DFT results

| Compound | Space group | Case | Method | Remark | Defect formation enthalpy ΔH_f [eV] |
|---|---|---|---|---|---|
| Ru6CoCuAl8 | P4/mmm | neutral Co-on-Ru antisite (site 3 of 4), 32-atom cell, from the pure elements | MACE-MPA-0 (machine-learned potential) | - | 0.24 |
| Mg2ScCu | P4mm | neutral Cu-on-Mg antisite (12-fold site), 32-atom cell, from the pure elements | SevenNet-0 (machine-learned potential) | - | 0.24 |
| CaCuGe₂Pt | I4̄m2 | neutral platinum antisite on the germanium site (PtGe), supercell size: 25 atoms, reference: pure elements | DFT (r2SCAN) | - | 0.03 |
| Ga₃InN₄ | Pmm2 | neutral vacancy on the nitrogen sublattice (VN) (next to 2 Ga and 2 In), supercell size: 32 atoms, reference: pure elements | DFT (r2SCAN) | - | 2.58 |
| Al6AsSb5 | Cm | neutral As-on-Al antisite (site 5 of 6), 48-atom cell, from the pure elements | hybrid DFT (HSE06) | - | 1.83 |
| AlSn₂Y | P4/mmm | neutral hydrogen interstitial (Hᵢ), supercell size: 32 atoms, reference: pure elements | DFT-LDA | doubtful | 0.65 |
| AlSiY | P31m | neutral vacancy on the yttrium sublattice (VY), supercell size: 54 atoms, reference: pure elements | r²SCAN+rVV10 | - | 3.03 |
| PtTe₆V₂ | - | neutral platinum antisite on the vanadium site (Pt_V) in a sheet, supercell size: 27 atoms, reference: pure elements | DFT (PBEsol) | - | 0.00 |
| AlAsIn₅N₅ | P3m1 | neutral indium self-interstitial (Inᵢ), supercell size: 36 atoms, reference: pure elements | r²SCAN+rVV10 | - | 1.06 |
| CsN₂V | Fd3̄m | neutral cesium self-interstitial (Csᵢ), supercell size: 32 atoms, reference: pure elements | r²SCAN+rVV10 | - | 5.72 |
| Ni₂TeY₂ | P6̄m2 | neutral vacancy on the tellurium sublattice (VTe), supercell size: 35 atoms, reference: pure elements | hybrid DFT (HSE06) | doubtful: it includes the strain energy of another functional's geometry | 3.38 |
| HC₂N₃ | Cmc2₁ | neutral vacancy on the hydrogen sublattice (VH), supercell size: 48 atoms, reference: pure elements | DFT (r2SCAN) | - | 2.25 |
| B₂BaLaPt₈ | P6/mmm | neutral vacancy on the boron sublattice (VB), supercell size: 36 atoms, reference: pure elements | BEEF-vdW | doubtful: it includes the strain energy of another functional's geometry | 0.69 |
| Pt2Te3 | R-3c | neutral Te vacancy, 30-atom cell, Te-rich | DFT (PBEsol) | - | 1.93 |
| HgMgS₆Zn₄ | P3m1 | neutral vacancy on the sulfur sublattice (VS) (site 2 of 6), supercell size: 36 atoms, reference: pure elements | DFT (PBEsol) | - | 3.73 |
| In5Te6 | C2/m | neutral C interstitial, 33-atom cell, In-rich | vdW-DF2 | doubtful: it includes the strain energy of another functional's geometry | 3.54 |
| TiWP2 | P-3m1 | neutral Ti interstitial, 36-atom cell, from the pure elements | r²SCAN+SOC | - | 3.17 |
| BaHgSnSr | F4̄3m | neutral mercury antisite on the barium site (HgBa), supercell size: 32 atoms, reference: pure elements | DFT (PBEsol) | - | 1.60 |
| La₃LuO₆ | Pm | neutral vacancy on the lanthanum sublattice (VLa) (site 1 of 3), supercell size: 30 atoms, reference: pure elements | DFT (PBEsol) | - | 11.30 |
| Ag₂Al₃Sr | P6/mmm | neutral xenon interstitial (Xeᵢ), supercell size: 36 atoms, reference: pure elements | DFT (r2SCAN) | - | 6.09 |
| Ca9Bi3N2 | P-3m1 | neutral C interstitial, 28-atom cell, from the pure elements | MACE-MPA-0 (machine-learned potential) | - | -0.59 |
| Zr3AlO | Cmcm | neutral H interstitial, 30-atom cell, from the pure elements | GAM | doubtful: it includes the strain energy of another functional's geometry | -0.11 |
| Ba₃CaTe₄ | P2/c | neutral vacancy on the barium sublattice (VBa) (site 2 of 3), supercell size: 32 atoms, reference: pure elements | DFT (r2SCAN) | - | 6.53 |
| AlCaF₆ | Fm3̄m | neutral vacancy on the fluorine sublattice (VF), supercell size: 32 atoms, reference: pure elements | DFT (PBEsol) | - | 0.20 |